PET-OMat-S (machine-learned potential) gives Ni₂Ga₂Sn (space group P-3m1, no. 164) a formation energy of -0.26 eV per atom.
PET-OMAD-S (machine-learned potential) predicts that GaSc₃N₃As (space group P3m1, no. 156) (remark: doubtful: it relaxed to a cell whose proportions differ from the given one's by over 8%) has a formation energy of -1.09 eV per atom.
DFT (PBEsol) gives SbInSe₃ (space group R3c, no. 161) a formation energy of -0.32 eV per atom.
PET-OMat-S (machine-learned potential) gives Hf₂RuCu (space group P4/mmm, no. 123) a formation energy of -0.44 eV per atom.